{"formula": "Si(111), with one H on each top Si atom, then modified (added H: 3.5 per nm²)", "case": "recoil ejection of H from the surface, kick along the outward normal to the H atom, which has 1 H-Si bond to the surface and is outermost, 1.15 nm² cell at 0 K, one trajectory after a recoil of 4.112 eV", "xc": "r2SCAN molecular dynamics", "m(H) within the atomic spheres at t = 1.98 fs [Bohr magnetons]": 0.00, "m(H) within the atomic spheres at t = 4.35 fs [Bohr magnetons]": 0.00, "m(H) within the atomic spheres at t = 7.54 fs [Bohr magnetons]": 0.28, "m(H) within the atomic spheres at t = 11.76 fs [Bohr magnetons]": 0.34, "m(H) within the atomic spheres at t = 18.93 fs [Bohr magnetons]": 0.37}